Calculated properties

[SevenNet-l3i5 (machine-learned potential)] CuCo7 (space group P4/mmm): lowest Γ-point phonon frequency excluding acoustic modes (imaginary reported as negative) = 115.4 cm^-1
[PET-OMAD-S (machine-learned potential)] rhombohedral perovskite KNbO3, uniaxial strain ∥ [11-20]: -2.4%, transverse dimensions constant: lowest Γ-point phonon frequency excluding acoustic modes (imaginary reported as negative) = 136.6 cm^-1
[PBE] Fe2CoGa (space group P4/mmm): lowest Γ-point phonon frequency excluding acoustic modes (imaginary reported as negative) = 160.3 cm^-1
[PBE] HfZr3O8 (space group No. 3): lowest Γ-point phonon frequency excluding acoustic modes (imaginary reported as negative) = 117.7 cm^-1, one-third of the trace of the high-frequency dielectric tensor = 4.974, isotropically averaged refractive index n(λ → ∞) = 2.230
[CHGNet 0.3.0 (machine-learned potential)] RuSi2 (space group No. 225): lowest Γ-point phonon frequency excluding acoustic modes (imaginary reported as negative) = -86.03 cm^-1
[MACE-MPA-0 (machine-learned potential)] PbZrO2Se (space group No. 123), external pressure of 10 GPa: lowest Γ-point phonon frequency excluding acoustic modes (imaginary reported as negative) = -199.8 cm^-1
[MACE-MPA-0 (machine-learned potential)] YSiGeNbSe8 (space group No. 119): lowest Γ-point phonon frequency excluding acoustic modes (imaginary reported as negative) = -44.09 cm^-1
[PET-OMAD-S (machine-learned potential)] PtAu (space group No. 123), +0.5% (110) biaxial strain: lowest Γ-point phonon frequency excluding acoustic modes (imaginary reported as negative) = 101.9 cm^-1
[r²SCAN] cubic PbHfO3 (space group Pm-3m): lowest Γ-point phonon frequency excluding acoustic modes (imaginary reported as negative) = -122.2 cm^-1
[PET-MAD-S 1.6 (machine-learned potential)] Ru2B3 (space group No. 194), (0001) in-plane biaxial strain of +1%, no out-of-plane cell relaxation: lowest Γ-point phonon frequency excluding acoustic modes (imaginary reported as negative) = 103.1 cm^-1
[SevenNet-l3i5 (machine-learned potential)] SiC (space group R-3m), +1.6% uniaxial strain along [11-20]: lowest Γ-point phonon frequency excluding acoustic modes (imaginary reported as negative) = 231.7 cm^-1
[MACE-MPA-0+D3(BJ) (machine-learned potential)] KRbAu2O4 (space group No. 38) (remark: doubtful: it relaxed to a cell whose proportions differ from the given one's by over 8%): lowest Γ-point phonon frequency excluding acoustic modes (imaginary reported as negative) = 64.06 cm^-1
[r²SCAN] CuPt-ordered InGaP2 (space group No. 160): lowest Γ-point phonon frequency excluding acoustic modes (imaginary reported as negative) = 64.01 cm^-1
[PET-OMat-S (machine-learned potential)] Pb2SeTe (space group No. 166), +0.5% (0001) biaxial strain: lowest Γ-point phonon frequency excluding acoustic modes (imaginary reported as negative) = 13.44 cm^-1
[PBEsol] purple plague (AuAl2), uniaxial strain ε = -0.75% along [001]: lowest Γ-point phonon frequency excluding acoustic modes (imaginary reported as negative) = 229.0 cm^-1
[PBEsol] KBr, two-dimensional crystal: lowest Γ-point phonon frequency excluding acoustic modes (imaginary reported as negative) = 32.66 cm^-1
[PBE] CoNiAs2 (space group No. 164): lowest Γ-point phonon frequency excluding acoustic modes (imaginary reported as negative) = 115.6 cm^-1
[PET-OMat-S (machine-learned potential)] InAl2N3 (space group P3m1), +3% uniaxial strain along [11-20], other dimensions held: lowest Γ-point phonon frequency excluding acoustic modes (imaginary reported as negative) = 113.7 cm^-1
[PBEsol] α-CsCl (space group Pm-3m), +1% biaxial strain in the (111) plane, other dimensions held: lowest Γ-point phonon frequency excluding acoustic modes (imaginary reported as negative) = 85.11 cm^-1, one-third of the trace of the high-frequency dielectric tensor = 2.945, isotropically averaged refractive index n(λ → ∞) = 1.716, birefringence (ne − no) = 0.003 [measured: unstrained CsCl (Pm-3m): electronic permittivity 2.6 (table mostly at 300 K); unstrained CsCl (cubic, Pm-3m): refractive index 1.6418 (at 589 nm, 298 K)]
[EAM (force field)] Fe7Pt8Ni (space group No. 65): lowest Γ-point phonon frequency excluding acoustic modes (imaginary reported as negative) = 46.05 cm^-1
[r2SCAN+D3(BJ)-ATM] InTe (space group No. 194), at the lattice parameters of InSe: lowest Γ-point phonon frequency excluding acoustic modes (imaginary reported as negative) = 25.75 cm^-1
[PBEsol] InGaN2 (space group No. 156), uniaxial strain ε = -1.5% along [1-100]: lowest Γ-point phonon frequency excluding acoustic modes (imaginary reported as negative) = 103.7 cm^-1
[PBE] GaAlNP (space group No. 160), external pressure of 5 GPa: lowest Γ-point phonon frequency excluding acoustic modes (imaginary reported as negative) = 115.4 cm^-1
[r²SCAN] HfTaC2 (space group No. 123): lowest Γ-point phonon frequency excluding acoustic modes (imaginary reported as negative) = 159.9 cm^-1
[PET-OMAD-S+D3(BJ) (machine-learned potential)] B2Al4AsPSb4 (space group No. 156): lowest Γ-point phonon frequency excluding acoustic modes (imaginary reported as negative) = 27.66 cm^-1
[MACE-MPA-0 (machine-learned potential)] NiSi2 (space group No. 225), -0.75% (001) biaxial strain: lowest Γ-point phonon frequency excluding acoustic modes (imaginary reported as negative) = 262.9 cm^-1
[Buckingham (force field)] anatase TiO2 (space group No. 141), uniaxial strain ε = -2.25% along [001]: lowest Γ-point phonon frequency excluding acoustic modes (imaginary reported as negative) = 229.6 cm^-1
[PBE] Mo3Si (space group Fm-3m): lowest Γ-point phonon frequency excluding acoustic modes (imaginary reported as negative) = 159.3 cm^-1
[MACE-MPA-0 (machine-learned potential)] Ca2CdZnO4 (space group Cm): lowest Γ-point phonon frequency excluding acoustic modes (imaginary reported as negative) = 74.83 cm^-1
[PET-OMat-S (machine-learned potential)] SnSi3C2Ge2 (space group No. 8): lowest Γ-point phonon frequency excluding acoustic modes (imaginary reported as negative) = 86.33 cm^-1
[r²SCAN] K2HF (space group P4/mmm), +3% biaxial strain in the (110) plane: lowest Γ-point phonon frequency excluding acoustic modes (imaginary reported as negative) = 86.01 cm^-1, one-third of the trace of the high-frequency dielectric tensor = 2.213, isotropically averaged refractive index n(λ → ∞) = 1.488
[PBE+D3(BJ)] MoSi2-type Au2Al, uniaxial strain ε = -3% along [001]: lowest Γ-point phonon frequency excluding acoustic modes (imaginary reported as negative) = 100.1 cm^-1